the reaction Mo(CH2CHCHCH2)3* → Mo(CH2CHCHCH2)2(CH2CHCCH2)* + H* on Mo(110) | rev-vdW-DF2 (remark: this method missed its lab check) | intrinsic activation energy of the surface step, from the adsorbed reactant: 0.49 eV | E$_{TS}$ relative to the gas-phase reactant: -5.72 eV